{"compound": "Ca2HgPb", "space_group": "Fm-3m", "method": "DFT-r2SCAN", "me* [m_e]": 0.20}
{"compound": "green phase BaHo2CuO5", "method": "DFT-r2SCAN", "me* [m_e]": 14.00}
{"compound": "ScPoI", "space_group": "Pmmn", "method": "r2SCAN+rVV10", "me* [m_e]": 0.82}
{"compound": "Ca4Al6O12S", "space_group": "I-43m", "method": "DFT-r2SCAN", "me* [m_e]": 0.45}
{"compound": "FePdBr4", "space_group": "I-4", "method": "r2SCAN+U+rVV10", "me* [m_e]": 2.30}
{"compound": "Pr6RuBr10", "space_group": "P-1", "method": "r2SCAN+rVV10", "me* [m_e]": 8.60}
{"compound": "Li4MgPoO6", "space_group": "C2", "method": "DFT-r2SCAN", "me* [m_e]": 0.77}
{"compound": "C9H13NO6S", "space_group": "P21", "method": "r2SCAN+rVV10", "me* [m_e]": 19.00}